interstitial hydrogen in amorphous indium silicon oxide (In:Si = 14:1), charge +1, hydroxyl O bonded to In at 2.10 and 2.14 Å, next O at 1.72 Å from H | r2SCAN meta-GGA (remark: a learned potential made the glass; this method's wavenumbers just missed their lab check) | O-H stretching frequency in the harmonic approximation 3218 cm^-1 | O-H bond length 0.990 Å | net charge on H by Bader partitioning 0.62 e
interstitial H in amorphous In-Si-Zn oxide (In:Si:Zn = 3:1:2), charge +1, as a hydroxyl whose O is bonded to In at 2.12 Å, In at 2.15 Å, In at 2.38 Å, with the next O 1.81 Å from H | r2SCAN meta-GGA (remark: a learned potential made the glass; this method's wavenumbers just missed their lab check) | O-H stretching frequency in the harmonic approximation 3304 cm^-1 | O-H bond length 0.987 Å | net charge on H by Bader partitioning 0.62 e